Calculated properties

Nb₂Ti₅C₆N (P1), neutral Ti vacancy (site 5 of 5), 28 atoms per supercell
functional: r2SCAN meta-GGA
average outward displacement of the defect's nearest neighbors: 0.079 Å
maximum host-atom displacement Δr_max: 0.109 Å

Ge₈S₃SeTe₄ (P1), neutral Te vacancy (site 3 of 4), 32 atoms per supercell
functional: DFT (PBEsol)
average outward displacement of the defect's nearest neighbors: -0.437 Å
maximum host-atom displacement Δr_max: 2.222 Å